DFT results

With hybrid DFT (HSE06), we obtain for substitutional Ga on an Al site near the amorphous Al2O3/amorphous InGaZnO4 interface (a-Al2O3 side, 0.4 Å from interface 2, site with 4 O nearest neighbors) (remark: one site in one model; shallow levels aren't counted) a q for E_VBM ≤ E_F ≤ E_CBM in a-InGaZnO4 of 0.00 e.